Calculated properties

Q: What does r2SCAN meta-GGA give for As on Si's site next to B on C's site in 4H-SiC (P63mc) (on the quasi-cubic site of C and the quasi-cubic site of Si, net spin 1 μB at charge +1 and 0 μB at charge 0) (remark: one charge would lose its carrier to a band; such energies were too low in their lab check)?
A: The vertical emission energy for recombination of a conduction band electron with the defect in charge state +1 is 2.51 eV and the vertical optical ionization energy, hole to the valence band, initial charge state +1 is 0.09 eV.

Q: What does binary-encounter-Bethe (BEB) theory on G0W0 levels//ωB97X-D3(BJ) give for gaseous AlMePh (name: methyl(phenyl)aluminium) (remark: not checked against measurements)?
A: The peak position of the electron-impact ionization cross section is 66 eV.

Task: estimate the HSE06 hybrid DFT result for the Y–vacancy complex (Y_Zr–V_O) in baddeleyite (zirconia) (charge 0, spin 1/2, on the O site with 3 Zr at a mean 2.09 Å, about C1 symmetry, nucleus: O with 4 Zr at 2.09 to 2.27 Å, 4.99 Å from the atom with the most spin).
Answer: PAW-sphere p spin population of the atom 0.005 electrons

Q: What does r2SCAN+rVV10 give for Ba-site-substituted BaTiO3 in the perovskite structure (4 Pb per 8 f.u.) (one quasi-random cell, stress-free, space group P42mc) (remark: not checked against measurements)?
A: The O-projected weight of the valence band edge is 0.66, the Pb-projected weight of the valence band edge is 0.32 and the Ti contribution to the conduction band minimum is 0.97.

Q: What does PBEsol on HSE06 geometries give for Os on Ga's site in wurtzite GaN (P63mc) (charge +3, spin 1, about C3v symmetry, nucleus: Os with 4 N at 1.86 to 1.88 Å, part of the defect and with the most spin)?
A: The Voronoi atomic spin population ρ is 0.971 electrons.

Q: What does PBEsol on r2SCAN geometries give for an extra Ca atom in amorphous La2Si2O7 (charge +2, mean over cells) (remark: not checked against measurements; a learned potential made the glass)?
A: The barrier to diffuse 10 Å from its lowest-energy site is 2.07 eV.

Q: What does r2SCAN meta-GGA give for an O atom (bonded to 1 In and 3 Zn; 3.70 Å from the defect) at interstitial H (charge -1; as a hydroxyl; nearest metals Zn at 2.5 Å, Zn at 2.7 Å, In at 2.8 Å, Zn at 2.8 Å and In at 3.1 Å) in amorphous In-Zn oxide (In:Zn = 1:2) (remark: such values missed their lab check; a learned potential made the glass; it may ionize in a larger cell; metals trap two of the electrons, and in HSE06 such forms are almost never as stable as charge +1; includes a lasting rearrangement of the glass; the sign means little, as η is near 1)?
A: The ¹⁷O C_Q is -2.76 MHz and the ηQ is 0.95.

Task: estimate the G0W0@ωB97X-D3(BJ)//ωB97X-D3(BJ) result for gaseous AlMe2(OH) (name: hydroxodimethylaluminium) (remark: not checked against measurements).
Answer: binding energy of occupied level 8, counted from the highest, with levels of like energy grouped 22.0 eV and binding energy of occupied level 9, counted from the highest, with levels of like energy grouped 30.3 eV

Task: estimate the HSE06 ΔSCF result for an added Cl atom (bonded to 1 Si at 2.04 Å; 1.3 Å into the amorphous SiO2 from the Si/SiO2 interface at the channel's lower face) at a Si dangling bond (backed by two Si and one O) with added Cl (charge 0; 0.4 Å into the amorphous SiO2 from the Si/SiO2 interface at the channel's lower face) in a stack of La-doped HfO2/SiO2 on Si(001) (remark: atoms' shifts narrowly missed their lab check; one small model of the interface).
Answer: Si-VBM-referenced Cl 2p3/2 binding energy Eb with single-line calibration to experiment 198.56 eV

Q: What does RPBE give for diffusion of molybdenum along the Σ3 (111)[1-10] symmetrical tilt grain boundary in face-centered cubic iridium (remark: the same calculation in r2SCAN missed its lab check)?
A: The Q along [1-10] (formation + migration) is 3.65 eV, the Q along [11-2] (formation + migration) is 3.65 eV, the activation energy difference relative to bulk diffusion, along the easiest direction is -0.73 eV and the ΔQ + E_seg for the direction of lowest activation energy, with ΔQ = Qgb − Q_bulk is -0.80 eV.

Task: estimate the rev-vdW-DF2 result for the transition state for N penetration into the Ru(10-11) surface (the most weakly bound atom of an adsorbed layer of 4.5 N atoms/nm² (3 per cell), with the others left on the surface, between its most stable site up to 2.15 Å deep and that 2.15 to 4.3 Å deep).
Answer: h_N above the clean-surface top atomic plane -2.92 Å, shortest d(N–Ru) 1.84 Å, distance between N and its nearest N neighbour in the adsorbed layer 4.02 Å and q_Bader(N) -0.92 e

Q: What does r2SCAN meta-GGA give for the Li–Si complex (Li_Ga–Si_Ga) in beta-gallium oxide (charge 0, at a 4-fold site of Ga, C1 symmetry, local vibrational mode: the 2nd highest of 3, mainly a stretch of O-Si)?
A: The modal KE fraction (O neighbour, 1.66 Å from defect Si) is 0.43, the fraction of the mode's kinetic energy localized on the defect's Si atom is 0.32 and the modal KE fraction (O neighbour, 1.67 Å from defect Si) is 0.07.

Task: estimate the HSE06 on r2SCAN geometries result for a Zn atom (bonded to 4 O; 3.86 Å from the defect) at an O vacancy with one H 4.0 Å away (charge -1; as H on metal; the missing O was bonded to 4 Zn; the metals nearest to the vacant site are In at 1.9 Å, Zn at 2.0 Å, Zn at 2.0 Å, Zn at 2.0 Å and In at 3.2 Å) in amorphous indium zinc oxide with an atomic In:Zn ratio of 1:5 (remark: such values missed their lab check; a learned potential made the glass; it may ionize in a larger cell; metals trap two of the electrons, and in HSE06 such forms are almost never as stable as charge +1).
Answer: C_Q (e²qQ/h) of ⁶⁷Zn -8.3 MHz

Q: What does HSE06 hybrid DFT give for an Ir atom occupying an Al lattice site (Ir_Al) in ordered Ga0.75Al0.25P (P-43m, cubic) (an ordered alloy) (remark: a lower state may be missing; a charge may not be stable)?
A: The emission linewidth at 300 K for electron capture by the +1 charge state is 0.26 eV.

Task: estimate the transition-state theory on r2SCAN+rVV10 result for the isolated Ir adatom on Re(0001) at an A step (square microfacet) (remark: this method missed its lab check on barriers; the prefactor is assumed, and may be tenfold off).
Answer: kex,down per path (T = 25 °C) 3.4 s⁻¹, kex,down per path (T = 100 °C) 840 s⁻¹, kex,down per path (T = 250 °C) 440000 s⁻¹ and kex,down per path (T = 400 °C) 1.4e+07 s⁻¹

Task: estimate the TASK result for N substituting for O, with H added, near the a-Al2O3/a-InGaZn4O7 interface (0.3 Å into the amorphous Al2O3 from interface 1) (remark: one site in one model; a metastable level in HSE06; the glass itself may hold the carrier; includes a wider rearrangement of the stack; the same calculation in HSE06 missed its lab check).
Answer: (+3/+2) charge transition level above the a-InGaZn4O7 VBM 0.08 eV